First-principles data

| crystal | symmetry | system | functional | WF [eV] |
|---|---|---|---|---|
| Hf2IrGe | P21/m | (111) surface | r²SCAN | 4.25 |
| NdAg8Zn4 | I4/mmm | (001) surface | r²SCAN | 4.07 |